First-principles data

We ran MS2 on ZrNbC₂ (space group R3̄m, rhombohedral) (remark: doubtful: it includes the strain energy of another functional's geometry) and found that its E_f is -0.80 eV per atom.
We ran DFT-PBEsol on Pt₂GaSi (space group P4/mmm, tetragonal) and found that its E_f is -0.43 eV per atom.
When TaCuGe (space group P4/nmm, tetragonal) is calculated with SevenNet-l3i5 (machine-learned potential), the E_f is -0.18 eV per atom.
When PbHg₂Zn₂Se₅ (space group I4̄m2, tetragonal) is calculated with hybrid DFT (HSE06), the E_f is -0.51 eV per atom.
When MgPb₄Se₅ (space group R3m, rhombohedral) is calculated with SCAN+rVV10 (remark: doubtful: it includes the strain energy of another functional's geometry), the E_f is -0.54 eV per atom.
We ran OFR2 on MnSi2 (space group Fm-3m) and found that its E_f is -0.08 eV per atom.
We ran optB88-vdW on Cs4TlI3Cl2 (space group P1) (remark: doubtful: it includes the strain energy of another functional's geometry) and found that its E_f is -1.80 eV per atom.
We ran MS-PBEl on RbCdTlCl6 (space group P312) and found that its E_f is -1.11 eV per atom.
We ran r²SCAN+D3(BJ) on Ca₃Cd₂Se₄Te (space group Cm, monoclinic) (remark: doubtful: it includes the strain energy of another functional's geometry) and found that its E_f is -1.57 eV per atom.
We ran SG4 on Cs₂KLaI₆ (space group Fm3̄m, cubic) and found that its E_f is -1.59 eV per atom.
We ran RPA@r²SCAN on VIrNi (space group P63/mmc) and found that its E_f is -0.34 eV per atom.
When ordered InAs₀.₈Sb₀.₂ (space group I4̄m2, tetragonal) is calculated with DFT (LDA) (remark: doubtful: it includes the strain energy of another functional's geometry), the E_f is -0.16 eV per atom.
We ran DFT (LDA) on Mg2Cd3S3Te2 (space group R3m) (remark: doubtful: it includes the strain energy of another functional's geometry) and found that its E_f is -0.75 eV per atom.
When LaCu2HgSi (space group I4mm) is calculated with DFT (r2SCAN), the E_f is -0.40 eV per atom.
We ran DFT-PBEsol on TiAlSi (space group Cmcm) and found that its E_f is -0.56 eV per atom.
We ran DFT (r2SCAN) on TaCu3 (space group P-6m2) and found that its E_f is 0.21 eV per atom.
When ordered Cd₀.₂₅Zn₀.₇₅O (space group R3̄m, rhombohedral) is calculated with hybrid DFT (HSE06), the E_f is -1.29 eV per atom.
We ran DFT (LDA) on Ba₂BN₂I (space group R3̄m, rhombohedral) and found that its E_f is -1.70 eV per atom.
We ran DFT-PBEsol on Pb₂MnTeO₆ (space group Fm3̄m, cubic) (remark: not the ground state) and found that its E_f is -1.19 eV per atom.
We ran N12 on Zr₃AgAu₅Al₃ (space group Imm2, orthorhombic) and found that its E_f is -0.45 eV per atom.
We ran DFT (LDA) on Ag₃InGa₂O₆ (space group C2/m, monoclinic) and found that its E_f is -1.46 eV per atom.
When Co₃Ir₃Ni₂Si₄ (space group I4̄2m, tetragonal) is calculated with r²SCAN+rVV10, the E_f is -0.31 eV per atom.
When Sc2ZrGa (space group Pmm2) is calculated with DFT (r2SCAN), the E_f is -0.28 eV per atom.
When Ca₂AlN₄ (space group I4/mmm, tetragonal) is calculated with RPA@r²SCAN, the E_f is -0.04 eV per atom.
We ran DFT (LDA) on HfTiIr2Cu2Ga2 (space group P-4m2) (remark: doubtful: it includes the strain energy of another functional's geometry) and found that its E_f is -0.53 eV per atom.
When Ca₄Nb₂Se₉ (space group P6₃/m, hexagonal) is calculated with DFT (LDA) (remark: doubtful: it includes the strain energy of another functional's geometry), the E_f is -1.26 eV per atom.
We ran vdW-DF3-opt2 on CsBiSTe (space group R3m, rhombohedral) and found that its E_f is -0.78 eV per atom.
We ran MACE-MPA-0 (machine-learned potential) on orthorhombic-I HfO₂ and found that its E_f is -3.71 eV per atom. Measurements on HfO2 (phase not stated) find a formation enthalpy of -1114 kJ/mol (298 K).
We ran hybrid DFT (HSE06) on ZrRuAu₂ (space group P4/mmm, tetragonal) (remark: doubtful: it includes the strain energy of another functional's geometry) and found that its E_f is -0.44 eV per atom.
We ran r²SCAN+rVV10 on Pb₂CdSSe₂ (space group P3̄m1, trigonal) and found that its E_f is -0.69 eV per atom.
We ran DFT (r2SCAN) on Y2HfIn3 (space group P4/mmm) and found that its E_f is -0.45 eV per atom.
When AgSn₄ (space group Ccce, orthorhombic) is calculated with hybrid DFT (HSE06), the E_f is 0.12 eV per atom.